Ru2Ir2BeSi2 [Pnma] by r²SCAN -> frequency increase Δω of the highest Raman mode on a linear contraction of 1% 24.5 cm^-1